Simulation summary

Formula & Symmetry & Case & Theory & Remark & Result & measured \\
\hline
Au$_{2}$In$_{3}$Ag & R3m, no. 160 & - & PET-OMAD-S (machine-learned potential) & - & lowest optical phonon at the zone centre (negative if imaginary) 27.08 cm⁻¹ & - \\
LiAgIn$_{2}$Te$_{4}$ & I$\bar{4}$, no. 82 & same cell size and shape as LiAgGa$_{2}$Te$_{4}$ & r²SCAN & - & lowest optical phonon at the zone centre (negative if imaginary) 22.18 cm⁻¹; mean electronic relative permittivity 7.775; long-wavelength refractive index (mean over directions) 2.788 & - \\
Ir$_{2}$PdSi$_{2}$ & P4/mbm, no. 127 & - & SevenNet-0 (machine-learned potential) & - & lowest optical phonon at the zone centre (negative if imaginary) 37.85 cm⁻¹ & - \\
HfZr$_{3}$C$_{2}$As$_{2}$ & P3m1, no. 156 & - & PBEsol & - & lowest optical phonon at the zone centre (negative if imaginary) 91.87 cm⁻¹; resistivity from phonons at 300 K (in the basal plane) 51.40 μΩ cm; resistivity from phonons at 300 K (along c) 69.20 μΩ cm; electron-phonon coupling constant λ 1.040; electrons' mean free path at 300 K 2.518 nm & - \\
ZrTiAg & I4mm & -1% uniaxial strain along [100] & r²SCAN & - & lowest optical phonon at the zone centre (negative if imaginary) 121.7 cm⁻¹ & - \\
LiSrP & P$\bar{6}$m2, no. 187 & under biaxial strain of +2.4% in the (11$\bar{2}$0) plane & LDA & - & lowest optical phonon at the zone centre (negative if imaginary) 117.8 cm⁻¹ & - \\
tellurium(IV) oxide & Aea2, no. 41 & - & PBEsol+D3(BJ) & doubtful: it relaxed to a cell whose proportions differ from the given one's by over 8% & lowest optical phonon at the zone centre (negative if imaginary) -77.11 cm⁻¹ & - \\
Nb$_{4}$Co$_{4}$Ga$_{2}$BiSb & I$\bar{4}$, no. 82 & - & r²SCAN & - & lowest optical phonon at the zone centre (negative if imaginary) 95.09 cm⁻¹ & - \\
FeAu$_{5}$ & Cmmm, no. 65 & same cell size and shape as PdAu$_{5}$ & r²SCAN & - & lowest optical phonon at the zone centre (negative if imaginary) 50.68 cm⁻¹ & - \\
α-lithium iodate & - & +1.6% (0001) biaxial strain, out-of-plane dimension fixed & r²SCAN & - & lowest optical phonon at the zone centre (negative if imaginary) 81.31 cm⁻¹ & - \\
CaIn$_{2}$S$_{3}$O & Cm, no. 8 & - & r²SCAN & - & lowest optical phonon at the zone centre (negative if imaginary) 77.17 cm⁻¹; mean electronic relative permittivity 5.253; long-wavelength refractive index (mean over directions) 2.292 & - \\
Ta$_{3}$Pt$_{4}$ & I4/mmm, no. 139 & - & r²SCAN & - & lowest optical phonon at the zone centre (negative if imaginary) 70.42 cm⁻¹ & - \\
Pt$_{2}$AuIn & P4/mmm, no. 123 & - & HSE06 & - & lowest optical phonon at the zone centre (negative if imaginary) 89.31 cm⁻¹ & - \\
V$_{4}$NiPd & Cmmm, no. 65 & +3% (001) biaxial strain, out-of-plane dimension fixed & HSE06 & - & lowest optical phonon at the zone centre (negative if imaginary) 65.55 cm⁻¹ & - \\
Cd$_{3}$Zn$_{2}$S$_{5}$ & R3m, no. 160 & - & PBEsol & - & lowest optical phonon at the zone centre (negative if imaginary) 31.17 cm⁻¹; mean lattice thermal conductivity at 300 K 6.987 W/(m K); lattice thermal conductivity across the c axis at 300 K 7.647 W/(m K); mean lattice thermal conductivity at 300 K with a single isotope of each element 7.200 W/(m K) & - \\
mercury(II) sulfate & Pmn2$_{1}$, no. 31 & - & PBEsol & - & lowest optical phonon at the zone centre (negative if imaginary) 38.49 cm⁻¹ & - \\
moganite (silicon dioxide) & - & +1.5% (010) biaxial strain, out-of-plane dimension fixed & r²SCAN+D3(BJ)-ATM & - & lowest optical phonon at the zone centre (negative if imaginary) 62.62 cm⁻¹; mean electronic relative permittivity 2.374; long-wavelength refractive index (mean over directions) 1.541 & unstrained SiO2 (amorphous): electronic permittivity = 2.13; unstrained SiO2 (quartz, P3121): refractive index = 1.544 (optical frequencies) \\
Sn$_{3}$GeS$_{2}$Se$_{6}$ & P3m1, no. 156 & - & rVV10 & - & lowest optical phonon at the zone centre (negative if imaginary) 15.87 cm⁻¹ & - \\
C15 LaIr$_{2}$ & - & - & MACE-MPA-0 (machine-learned potential) & - & lowest optical phonon at the zone centre (negative if imaginary) 69.67 cm⁻¹ & - \\
Co$_{8}$Al$_{3}$C & P422, no. 89 & same cell size and shape as W$_{8}$Al$_{3}$C & r²SCAN & - & lowest optical phonon at the zone centre (negative if imaginary) -544.4 cm⁻¹ & - \\
Cs$_{2}$AgTaSe$_{4}$ & Fddd, no. 70 & +1% uniaxial deformation along [010] & PBEsol & - & lowest optical phonon at the zone centre (negative if imaginary) 14.39 cm⁻¹; mean electronic relative permittivity 4.556; long-wavelength refractive index (mean over directions) 2.134 & - \\
LaRu$_{2}$SiAs & I4mm, no. 107 & under an applied pressure of 2 GPa & PBEsol & - & lowest optical phonon at the zone centre (negative if imaginary) 122.8 cm⁻¹ & - \\
CsRbK$_{2}$Cd$_{4}$As$_{4}$ & C2/m, no. 12 & -1.2% uniaxial deformation along [001] & PBEsol & - & lowest optical phonon at the zone centre (negative if imaginary) 29.93 cm⁻¹ & - \\
AgSc2AsSe2 & I-4m2 & - & PET-OMat-S (machine-learned potential) & - & lowest optical phonon at the zone centre (negative if imaginary) 26.32 cm⁻¹ & - \\